DFT results

| crystal | system | functional | remark | ΔE_ads for the molecularly adsorbed state (negative = stable) [eV] |
|---|---|---|---|---|
| clean (100)-oriented TiN surface | (1-ethyl-1,4-cyclohexadiene)(ethylbenzene)ruthenium adsorbed on a full inhibitor layer of pyridine (bound by pyridine → C5H4N* + ½ H2; 4.5 per nm²), less one molecule per cell,, A = 1.78 nm² per cell | optB88-vdW//r2SCAN+rVV10 | not checked against measurements; its electronic state is in doubt | -0.80 |
| bare tungsten(110) | (cyclopentadienyl)tris(dimethylamido)hafnium adsorbed on a full inhibitor layer of butanal (bound by butanal → C4H7O* + ½ H2; 4.0 per nm²), less one molecule per cell,, A = 1.48 nm² per cell | optB88-vdW//r2SCAN+rVV10 | not checked against measurements | -1.15 |
| amorphous SiO2 with 4.1 OH per nm² | methoxo(methyl)bis(methylcyclopentadienyl)hafnium adsorbed on a full inhibitor layer of bis(dimethylamino)dimethylsilane (bound by SiMe2(NMe2)2 + H* → SiC4H12N* + C2H7N; 2.1 per nm²), 1.45 nm² cell | optB88-vdW//r2SCAN+rVV10 | not checked against measurements; one patch of a glass that a learned potential made; the slab has a lower form | -1.28 |
| bare ruthenium(0001) | bis(ethylcyclopentadienyl)ruthenium adsorbed on a full inhibitor layer of ethanol (bound by EtOH → C2H5O* + ½ H2; 5.7 per nm²), A = 1.57 nm² per cell | rev-vdW-DF2//r2SCAN+rVV10 | not checked against measurements | -0.55 |